First-principles data

Formula; Case; Method; Remark; Result
rutile SnO2(110) fluorinated to a coverage of 9.3 F atoms/nm²; top Sn atom (originally bonded to 5 O and 1 F) carrying 1 Cl (the surface has 1 F fewer), 1.29 nm² cell; r2SCAN+rVV10; sensitive to the slab's thickness; "QTAIM charge of the Sn atom 2.50 e; outward displacement of the Sn atom 0.05 Å; shortest Sn–surface bond length 2.10 Å; remaining back-bond count of the Sn atom to the surface 5"
a-SiO2 (4.1 OH/nm²); "band of the Si-O stretch of OH bonded to Si (mixed with the motion of the slab's own bonds; 2 modes per cell) at the reacting site after the step O-H* + O-SiMe2(NMe2)* → (O)2SiMe2* + HNMe2 (earlier: SiMe2(NMe2)2 binds at O-H and loses NMe2 as HNMe2), 1.5 nm² cell"; DFT-PBEsol; "such values missed their lab check in r2SCAN+rVV10; one small patch, and a learned potential made the glass; the product may have lower forms"; intensity-weighted mean harmonic frequency 966 1/cm
gaseous AlH2(SMe); name: dihydrido(methanethiolato)aluminium; binary-encounter-Bethe (BEB) theory on Hartree-Fock orbitals with an ωB97M-V threshold; not checked against measurements; "rate coefficient for ionization by electron impact (Maxwell–Boltzmann distribution, k_BT_e = 2 eV) 3.8e-16 m³/s; rate coefficient for ionization by electron impact (Maxwell–Boltzmann distribution, k_BT_e = 3 eV) 2.9e-15 m³/s; rate coefficient for ionization by electron impact (Maxwell–Boltzmann distribution, k_BT_e = 5 eV) 1.8e-14 m³/s; rate coefficient for ionization by electron impact (Maxwell–Boltzmann distribution, k_BT_e = 10 eV) 8.4e-14 m³/s"
gaseous HfCl3(SMe); name: trichloro(methanethiolato)hafnium; ωB97M-V//ωB97X-D3(BJ); -; "E(cation//cation) − E(cation//neutral) -0.53 eV; anion relaxation energy (E_relaxed − E_neutral geometry) -0.51 eV"
gaseous RhH(acac)(NH2); acac: acetylacetonate; ωB97M-V//ωB97X-D3(BJ); -; E(triplet) − E(singlet) 28.2 kJ mol⁻¹
In_Si defect 4.2 Å beneath the Si-terminated MnP-type RhSi(011) surface; axes b < a < c; rev-vdW-DF2; -; "height of In relative to the top atomic plane of the clean surface -4.20 Å; off-centre displacement of the indium atom 0.11 Å; shortest In–Rh distance 2.57 Å; shortest In–Si distance 2.78 Å; QTAIM charge of In 0.60 e; max. host atom displacement 0.30 Å"
dissociative electron capture by gaseous ZnClBr to give ZnCl + Br⁻; -; PBE0-D3(BJ)//ωB97X-D3(BJ); not checked against measurements; 0 K thermochemical limit for the reaction 0.55 eV
antipolar orthorhombic Pbca HfO2; clamped to the polar phase's (001) plane at +3% biaxial strain, in its own lowest orientation; DFT (LDA); not checked against measurements; "shortest pseudocubic lattice parameter 4.827 Å; b_pc (a_pc ≤ b_pc ≤ c_pc) 5.127 Å; longest pseudocubic lattice parameter 5.338 Å"
gaseous RhBr2; name: rhodium dibromide; ωB97M-V//ωB97X-D3(BJ); the doublet is spin-contaminated, so the true gap may differ much; change in electronic energy from quartet to doublet 0.44 eV
(100) surface of β-ZrF4; ligand transfer F* + SiCl(CH3)3 → Cl* + SiF(CH3)3, which hands Cl to a top Zr atom (originally bonded to 6 F), 1.54 nm² cell; r2SCAN+rVV10; -; "Bader charge of the reacting Zr atom at the transition state 2.85 e; Bader charge of the reacting F atom at the transition state -0.77 e; Bader charge of the reacting Si atom at the transition state 2.88 e; Bader charge of the reacting Cl atom at the transition state -0.63 e"
bare Rh(111); reaction AlHMe2 → AlMe2* + H* (dissociative adsorption), 0.99 nm² cell; RPBE//r2SCAN+rVV10; "r2SCAN+rVV10 missed its lab check on barriers; a higher saddle may lie on the way; its electronic state is in doubt; other bonds change too; r2SCAN+rVV10's magnetism here may be an artefact; the saddle covers only a later part of the step"; reverse barrier 0.09 eV
gas-phase dissociative electron attachment e⁻ + Hf(NH2)3(NMe2) → Hf(NH2)2(NMe2)⁻ + NH2; -; PBE0-D3(BJ)//ωB97X-D3(BJ); not checked against measurements; 0 K thermochemical limit for the reaction 4.25 eV
clean copper (111) surface; ordered monolayer of the alcohol C8H18O (R-OH → RO* + ½ H2, R = octyl), 5.21 molecules per nm², 2 per cell; BEEF-vdW on rev-vdW-DF2 geometries; not checked against measurements; "monolayer formation energy per molecule from the uncoated substrate and the vapor (negative values favorable) -0.33 eV; work function of the surface without the monolayer 4.99 eV"
initially bare RuAl(110), after adsorbing 12.0 O per nm²; 1.00 nm² cell; r2SCAN+rVV10; "a rebuilt layer, which a real surface needn't reach; from a provisional projection; r2SCAN+rVV10's magnetism here may be an artefact; this coverage is unstable against its neighbours, or a lower structure was missed"; "mean ICOHP of the intact Al–Ru back bonds before modification, for surface Al bonded to 1 O of the added atoms -1.71 eV; mean ICOHP of the intact Al–Ru back bonds after modification, for surface Al bonded to 1 added O -1.56 eV"
intermediate of the aqueous Si(OH)2F-OSi(OH)3 + OH⁻ reaction (Si–O cleavage, SiO2 cluster model); "1 further explicit water, etchant at 1 mol/L, associative path; at this point: adduct"; ωB97M-V/SMD//B3LYP-D4; -; "Si-O Wiberg bond order (bond to the leaving group) 0.55; intrinsic atomic orbital partial charge on the central silicon atom 1.91 e; IAO-derived partial atomic charge on the O being displaced -1.05 e"
amorphous HfO2 on an amorphous InGa3Zn2O8 substrate; "In atom (bonded to 7 O at 2.16 to 2.44 Å; 2.4 Å into the amorphous InGa3Zn2O8 from the interface) in a stack"; HSE06 ΔSCF; "atoms' shifts narrowly missed their lab check; one small model of the interface"; In 3d core-level shift with respect to the mean binding energy in the a-InGa3Zn2O8 interior 0.16 eV